Computed values

Na$_{2}$SrVCl$_{6}$ (space group No. 146) | HSE06 | calculated bandgap: 4.44 eV
Ba$_{2}$AuP$_{2}$ (space group No. 12) | r2SCAN+rVV10 | enthalpy of formation: -1.07 eV atom⁻¹
SrAuGa$_{3}$ (space group No. 107) | r2SCAN | enthalpy of formation: -0.59 eV atom⁻¹
NbCuGaAl (space group No. 47) | r2SCAN | Ga 4p electron count per atom (filled states): 2.3 | occupied Ga 4p band center relative to the Fermi level: -3.90 eV | Al 3p electron count per atom (filled states): 2.1 | occupied Al 3p band center relative to the Fermi level: -4.04 eV
Sc$_{6}$AgZn$_{5}$ (space group No. 65) | r2SCAN | V$_{zz}$(Ag): -0.40 ×10²¹ V/m² | η$_{Q}$(Ag): 0.74
Hf$_{2}$MnCo$_{2}$ (space group No. 71) | r2SCAN | average Hf Bader charge: 1.40 e | average Mn Bader charge: 0.00 e | average Co Bader charge: -1.40 e
Mg$_{2}$Cu (space group No. 140) | r2SCAN | V$_{zz}$(Mg): -1.37 ×10²¹ V/m² | η$_{Q}$(Mg): 0.85 | magnitude of e²qQ/h at the Mg site: 6.59 MHz | highest ν$_{NQR}$(Mg): 1.79 MHz | V$_{zz}$(Cu): -3.97 ×10²¹ V/m² | η$_{Q}$(Cu): 0.00
HfV$_{2}$F$_{8}$ (space group No. 12) | r2SCAN+U shifted to the HSE06 gap | optical absorption edge at 1 μm⁻¹ (direct transitions only): 4.14 eV | calculated absorption onset relative to the band gap: 0.45 eV | optical absorption edge at 10 μm⁻¹ (direct transitions only): 4.24 eV | direct absorption coefficient at 589 nm: 0.00 per μm | ideal solar conversion efficiency of a 0.5 micron thick PV cell without phonon-assisted absorption: 0.0 %
NaSc(HPO4)2 (space group Cc) | r2SCAN | hole effective mass along the a axis: 5.0 m_e | hole effective mass along [010]: 36 m_e
Hf3Mo2Pt (space group P-3m1) | r2SCAN | ε$_{2}$^inter(0.5 eV): 120 | ε$_{2}$^inter(0.75 eV): 46 | ε$_{2}$^inter(1 eV): 30 | ε$_{2}$^inter(1.25 eV): 33 | ε$_{2}$^inter(1.5 eV): 33 | ε$_{2}$^inter(2 eV): 26
Ca$_{2}$ZrTaN$_{4}$ (space group No. 10) | r2SCAN | absorption cross section per unit volume of a small sphere in water from 400 to 700 nm: 4.1 μm²/μm³ | absorption cross section per unit volume of a small sphere in water from 700 to 1350 nm: 26 μm²/μm³
LiEuBr$_{4}$ (space group No. 88) | r2SCAN+rVV10 | mean atomic volume: 27.8 Å³/atom